DFT results

| formula | symmetry | theory | mixing energy relative to SiO2 and GeO2 in the C2/c structure [meV/atom] |
|---|---|---|---|
| Si5Ge3O16 | P1 | rigid-ion Morse (force field) | 9.676 |
| ordered Si0.25Ge0.75O2 | Cc, monoclinic | rigid-ion Morse (force field) | 7.122 |